{"formula": "Hf2N2Po", "sg": "P21/m", "xc": "DFT (r2SCAN)", "calculated density [g/cm^3]": 10.54, "E_hull (compound itself excluded from the hull) [meV/atom]": 9, "cohesive energy [eV per atom]": 6.43}
{"formula": "TbErBr3", "sg": "Pbam", "xc": "r2SCAN+rVV10", "calculated density [g/cm^3]": 5.52, "E_hull (compound itself excluded from the hull) [meV/atom]": 24}
{"formula": "Li4MgO3", "sg": "R-3m", "xc": "DFT (r2SCAN)", "calculated density [g/cm^3]": 2.52, "E_hull (compound itself excluded from the hull) [meV/atom]": 27, "cohesive energy [eV per atom]": 4.27}
{"formula": "La5Pb3O", "sg": "I4/mcm", "xc": "DFT (r2SCAN)", "calculated density [g/cm^3]": 7.77, "E_hull (compound itself excluded from the hull) [meV/atom]": -12, "cohesive energy [eV per atom]": 4.80, "D(EF) [per eV per atom]": 0.41}
{"formula": "MgNiP2S6", "sg": "P21", "xc": "r2SCAN+rVV10", "calculated density [g/cm^3]": 2.85, "E_hull (compound itself excluded from the hull) [meV/atom]": 8, "cohesive energy [eV per atom]": 3.89}
{"formula": "Mg3Be4Te7", "sg": "P3m1", "xc": "DFT (r2SCAN)", "calculated density [g/cm^3]": 4.78, "E_hull (compound itself excluded from the hull) [meV/atom]": 103, "cohesive energy [eV per atom]": 3.20}
{"formula": "PdMo13S26", "sg": "P-3", "xc": "HSE06+D3", "calculated density [g/cm^3]": 5.33, "E_hull (compound itself excluded from the hull) [meV/atom]": 28}
{"formula": "TaV3SiTe4", "sg": "Ama2", "xc": "DFT-PBEsol", "calculated density [g/cm^3]": 6.12, "E_hull (compound itself excluded from the hull) [meV/atom]": 5, "D(EF) [per eV per atom]": 0.25}
{"formula": "CdZn2Be2S5", "sg": "C2", "xc": "r2SCAN+rVV10", "calculated density [g/cm^3]": 3.87, "E_hull (compound itself excluded from the hull) [meV/atom]": 26, "cohesive energy [eV per atom]": 3.79}
{"formula": "CsRbNi18In16Sb4", "sg": "R3m", "xc": "r2SCAN+rVV10", "calculated density [g/cm^3]": 7.52, "E_hull (compound itself excluded from the hull) [meV/atom]": 47, "cohesive energy [eV per atom]": 3.82, "D(EF) [per eV per atom]": 0.48}
{"formula": "Ca7MoO7", "sg": "P4/nmm", "xc": "DFT (r2SCAN)", "calculated density [g/cm^3]": 3.87, "E_hull (compound itself excluded from the hull) [meV/atom]": 70, "cohesive energy [eV per atom]": 5.61}
{"formula": "KLiCu2Si4O10F2", "sg": "P-1", "xc": "r2SCAN+U", "calculated density [g/cm^3]": 3.44, "E_hull (compound itself excluded from the hull) [meV/atom]": -3}
{"formula": "arsenopyrite-type RuSbTe", "sg": "P21/c", "xc": "r2SCAN+rVV10", "calculated density [g/cm^3]": 8.75, "E_hull (compound itself excluded from the hull) [meV/atom]": -36, "cohesive energy [eV per atom]": 4.39, "experimental value": "density 8.87 g/cm³ (arsenopyrite type, 298 K, X-ray density)"}
{"formula": "Cs7AsTe2", "sg": "P63/mmc", "xc": "r2SCAN+rVV10", "calculated density [g/cm^3]": 3.90, "E_hull (compound itself excluded from the hull) [meV/atom]": 32, "cohesive energy [eV per atom]": 2.26}
{"formula": "AgBiCu15Ga8Al7Te32", "sg": "P1", "xc": "HSEsol", "calculated density [g/cm^3]": 5.83, "E_hull (compound itself excluded from the hull) [meV/atom]": 24}
{"formula": "Ca3In4Ga2As6", "sg": "C2/m", "xc": "DFT (r2SCAN)", "calculated density [g/cm^3]": 5.05, "E_hull (compound itself excluded from the hull) [meV/atom]": 20, "cohesive energy [eV per atom]": 3.34}
{"formula": "Mg2CdN2", "sg": "P-3m1", "xc": "r2SCAN+rVV10", "calculated density [g/cm^3]": 5.03, "E_hull (compound itself excluded from the hull) [meV/atom]": 217, "cohesive energy [eV per atom]": 3.34}
{"formula": "Be2ReO(OH)N2", "sg": "Pmn21", "xc": "r2SCAN+rVV10", "calculated density [g/cm^3]": 7.02, "E_hull (compound itself excluded from the hull) [meV/atom]": 31, "cohesive energy [eV per atom]": 5.80}
{"formula": "B15PN16", "sg": "C2/m", "xc": "HSE06+D3", "calculated density [g/cm^3]": 2.29, "E_hull (compound itself excluded from the hull) [meV/atom]": 69}
{"formula": "NaMg4Te4I", "sg": "P213", "xc": "r2SCAN+rVV10", "calculated density [g/cm^3]": 3.79, "cohesive energy [eV per atom]": 3.03}
{"formula": "Ag3Ru2Sb(SO4)6", "sg": "C2", "xc": "r2SCAN+U", "calculated density [g/cm^3]": 4.25, "E_hull (compound itself excluded from the hull) [meV/atom]": -20}
{"formula": "LiTl2In3F12", "sg": "R-3m", "xc": "DFT (r2SCAN)", "calculated density [g/cm^3]": 5.13, "E_hull (compound itself excluded from the hull) [meV/atom]": 64, "cohesive energy [eV per atom]": 3.93}
{"formula": "CaFe2O4-type BaLa2O4", "xc": "DFT (r2SCAN)", "calculated density [g/cm^3]": 6.34, "E_hull (compound itself excluded from the hull) [meV/atom]": -13, "cohesive energy [eV per atom]": 6.47}
{"formula": "CsScO2", "sg": "P63/mmc", "xc": "DFT (r2SCAN)", "calculated density [g/cm^3]": 5.40, "E_hull (compound itself excluded from the hull) [meV/atom]": 118, "cohesive energy [eV per atom]": 5.40}